Computed values

dried amorphous SiO2, with strained, exposed Si and 1.4 free OH per nm², surface Si atom (bonded to 3 O, and to N of the adsorbate; 1.4 Å below the adsorbate-free surface's top heavy atom) beside reacted SiH(NMe2)3 (split into C4H13N2Si (on O) and C2H6N (on Si)), coverage 0.69 per nm² by PBEsol ΔSCF on r2SCAN+rVV10 geometries (remark: its lab check passed, but had no case like this; one small patch, and a learned potential made the glass; the surface is metastable, as it has a lower form; other products may be lower) -> core-level Si 2p3/2 binding energy (from the vacuum level of the adsorbate-free surface, calibrated to one measured line) 108.13 eV, core-level Si 2p3/2 binding-energy shift (relative to the substrate's own line) -0.44 eV
clean C54-TiSi2(001) slab, surface Si atom (bonded to 2 Si and 2 Ti, and to O of the adsorbate; 0.1 Å below the adsorbate-free surface's top heavy atom) beside reacted O2 (split into 2 × O (on Si and Ti)), coverage = 0.64/nm2 by RPBE ΔSCF on r2SCAN+rVV10 geometries (remark: its lab check passed, but had no case like this; the thin slab distorts; the surface is metastable, as it has a lower form; other products may be lower) -> core-level Si 2p3/2 binding energy (from the Fermi level, calibrated to one measured line) 99.84 eV, core-level Si 2p3/2 binding-energy shift (relative to the substrate's own line) 0.76 eV
clean α-Al2O3(0001) slab, Si atom (in H5Si2; bonded to 2 H and Si, and to O of the surface) of reacted Si2H6 (split into H5Si2 (on O) and H (on Al)), coverage = 0.73/nm2 by PBEsol ΔSCF on r2SCAN+rVV10 geometries (remark: its lab check passed, but had no case like this; other products may be lower) -> core-level Si 2p3/2 binding energy (from the vacuum level of the adsorbate-free surface, calibrated to one measured line) 106.89 eV
bare Si(111), with adatoms and rest atoms (2×2), surface Si atom (bonded to 3 Si, and to Hf of the adsorbate; 0.3 Å above the adsorbate-free surface's top heavy atom) beside reacted HfCl4 (split into Cl3Hf (on Si) and Cl (on Si)), coverage = 0.65/nm2 by PBEsol ΔSCF on r2SCAN+rVV10 geometries (remark: its lab check passed, but had no case like this; the real surface's full reconstruction is left out; other products may be lower) -> core-level Si 2p3/2 binding energy (from the vacuum level of the adsorbate-free surface, calibrated to one measured line) 104.56 eV, core-level Si 2p3/2 binding-energy shift (relative to the substrate's own line) 0.34 eV
clean NiSi(010) surface (indexed in Pnma with b as the shortest axis), surface Si atom (bonded to 4 Ni and Si, and to F of the adsorbate; 0.1 Å above the adsorbate-free surface's top heavy atom) beside reacted CF3 (split into CF2 (on Si) and F (on Si)), coverage = 0.89/nm2 by r2SCAN ΔSCF on r2SCAN+rVV10 geometries (remark: its lab check passed, but had no case like this; the thin slab distorts; the surface is metastable, as it has a lower form; other products may be lower) -> core-level Si 2p3/2 binding energy (from the Fermi level, calibrated to one measured line) 99.97 eV, core-level Si 2p3/2 binding-energy shift (relative to the substrate's own line) 0.40 eV, initial-state part of the Si 2p3/2 shift (relative to the substrate's own line) 0.13 eV, final-state (screening) part of the Si 2p3/2 shift (relative to the substrate's own line) 0.27 eV
gaseous (diisopropylamino)silane (SiH3(NiPr2)), Si atom (bonded to 3 H and N), gas phase, single molecule by PBEsol ΔSCF on r2SCAN+rVV10 geometries -> core-level Si 2p3/2 binding energy (from the vacuum level, calibrated to one measured line) 106.38 eV, core-level Si 2p3/2 binding-energy shift (relative to Si bonded to 4 H in gaseous SiH4) -0.72 eV
H-terminated Si0.5Ge0.5(100)-(2×1) (one H per dimer atom), surface Si atom (bonded to Si and 2 Ge, and to O of the adsorbate; 0.1 Å below the adsorbate-free surface's top heavy atom) beside reacted HCOOH (turned into CH3O2 (with H from the slab, on Si)), coverage = 0.82/nm2 by HSE06 ΔSCF on r2SCAN+rVV10 geometries (remark: one random arrangement of the alloy; other products may be lower) -> core-level Si 2p3/2 binding energy (from the vacuum level of the adsorbate-free surface, calibrated to one measured line) 104.84 eV, core-level Si 2p3/2 binding-energy shift (relative to the substrate's own line) 0.84 eV
amorphous InGaZnO4 surface with OH at an areal density of 6.9 nm⁻², Si atom (in SiH3; bonded to 3 H, and to O of the surface) of the adsorbed product of the step O-H* + SiH3(NiPr2) → O-SiH3* + HNiPr2, coverage = 0.86/nm2 by PBEsol ΔSCF on r2SCAN+rVV10 geometries (remark: its lab check passed, but had no case like this; one small patch, and a learned potential made the glass; the surface is metastable, as it has a lower form; the product may have lower forms) -> core-level Si 2p3/2 binding energy (from the vacuum level of the adsorbate-free surface, calibrated to one measured line) 105.90 eV
(2×2)-O/Ru(0001) (0.25 ML, hcp hollow), Si atom (in H4NSi3; bonded to H and N, and to O and 2 Ru of the surface; one of 2 alike) of reacted trisilylamine (split into H4NSi3 (on O and Ru) and 5 × H (on Ru)), coverage = 0.99/nm2 by RPBE ΔSCF on r2SCAN+rVV10 geometries (remark: its lab check passed, but had no case like this; other products may be lower) -> core-level Si 2p3/2 binding energy (from the Fermi level, calibrated to one measured line) 100.94 eV
clean (10-10) surface of AlN, Si atom (in C4H12NSi; bonded to 2 C and N, and to N of the surface) of reacted SiMe2(NMe2)2 (split into C4H12NSi (on Al and N) and C2H6N (on Al)), coverage = 1.08/nm2 by PBEsol ΔSCF on r2SCAN+rVV10 geometries (remark: its lab check passed, but had no case like this; other products may be lower) -> core-level Si 2p3/2 binding energy (from the vacuum level of the adsorbate-free surface, calibrated to one measured line) 106.10 eV
bare RuAl(110), Si atom (in H4NSi3; bonded to 2 H and N, and to Ru of the surface) of reacted trisilylamine (split into H4NSi3 (on Al and Ru) and 5 × H (on Ru)), coverage 1.00 per nm² by r2SCAN ΔSCF on r2SCAN+rVV10 geometries (remark: its lab check passed, but had no case like this; other products may be lower) -> core-level Si 2p3/2 binding energy (from the Fermi level, calibrated to one measured line) 99.32 eV
bare (10-10) β-Si3N4 by r2SCAN ΔSCF on r2SCAN+rVV10 geometries (remark: its lab check passed, but had no case like this) -> core-level Si 2p3/2 binding energy (interior line, about 2 Å deep, from the vacuum level, calibrated to one measured line) 107.39 eV, core-level N 1s binding energy (interior line, about 2 Å deep, from the vacuum level, calibrated to one measured line) 403.51 eV
bare CoSi2(111) slab whose topmost trilayer is Si–Co–Si, surface Si atom (bonded to 3 Co and Si, and to C of the adsorbate; level with the adsorbate-free surface's top heavy atom) beside intact adsorbed MgCp2, coverage = 0.91/nm2 by r2SCAN ΔSCF on r2SCAN+rVV10 geometries (remark: its lab check passed, but had no case like this; partly dissociated, with a bond stretched by over 18%) -> core-level Si 2p3/2 binding energy (from the Fermi level, calibrated to one measured line) 99.27 eV, core-level Si 2p3/2 binding-energy shift (relative to the substrate's own line) -0.12 eV, initial-state part of the Si 2p3/2 shift (relative to the substrate's own line) -0.03 eV, final-state (screening) part of the Si 2p3/2 shift (relative to the substrate's own line) -0.09 eV
bare Cu(111), Si atom (in Br3Si; bonded to 3 Br, and to 3 Cu of the surface) of reacted SiBr4 (split into Br3Si (on Cu) and Br (on Cu)), coverage 1.14 per nm² by r2SCAN ΔSCF on r2SCAN+rVV10 geometries (remark: its lab check passed, but had no case like this; other products may be lower) -> core-level Si 2p3/2 binding energy (from the Fermi level, calibrated to one measured line) 101.34 eV
distorted form of the adsorbate-free c-TaN(100) surface, Si atom (bonded to N and 3 C) of intact adsorbed SiMe3(NMe2), coverage = 0.65/nm2 by r2SCAN ΔSCF on r2SCAN+rVV10 geometries (remark: its lab check passed, but had no case like this; the thin slab distorts; the surface is metastable, as it has a lower form; the slab is probably too thin, so it may be 0.4 eV off; at best metastable, as a reacted form is lower; the hole is probably overscreened in this small cell) -> core-level Si 2p3/2 binding energy (from the Fermi level, calibrated to one measured line) 102.52 eV
bare TiN(100), Si atom (in H9NSi3; bonded to 2 H and N, and to N of the surface) of reacted trisilylamine (rearranged), coverage 0.86 per nm² by RPBE ΔSCF on r2SCAN+rVV10 geometries (remark: its lab check passed, but had no case like this; other products may be lower) -> core-level Si 2p3/2 binding energy (from the Fermi level, calibrated to one measured line) 101.76 eV
gaseous tetraethoxysilane (Si(OEt)4), Si atom (bonded to 4 O), gas phase, single molecule by PBEsol ΔSCF on r2SCAN+rVV10 geometries -> core-level Si 2p3/2 binding energy (from the vacuum level, calibrated to one measured line) 107.36 eV, core-level Si 2p3/2 binding-energy shift (relative to Si bonded to 4 H in gaseous SiH4) 0.26 eV
Ir(111)-(2×2)-O (θ = 1/4, fcc sites), Si atom (in C3H9Si; bonded to 3 C, and to O of the surface) of reacted SiHMe3 (split into C3H9Si (on O) and H (on O)), coverage = 0.98/nm2 by PBEsol ΔSCF on r2SCAN+rVV10 geometries (remark: its lab check passed, but had no case like this; other products may be lower) -> core-level Si 2p3/2 binding energy (from the Fermi level, calibrated to one measured line) 100.72 eV
Mo(110) with half a monolayer of O adsorbed at three-fold hollows in a (2×1) pattern, Si atom (bonded to 3 H, and to 2 Mo of the surface) of intact adsorbed Si2H6, coverage = 0.89/nm2 by PBEsol ΔSCF on r2SCAN+rVV10 geometries (remark: its lab check passed, but had no case like this; partly dissociated, with a bond stretched by over 18%) -> core-level Si 2p3/2 binding energy (from the Fermi level, calibrated to one measured line) 99.49 eV